Calculated properties

We ran HSE06 hybrid DFT on Pb4GeCSn2 (R3m, #160) and found that its atomic volume is 32.0 Å^3/atom.
When IrPtGe4 (P4/mmm, #123) is calculated with HSE06 hybrid DFT, the atomic volume is 17.5 Å^3/atom.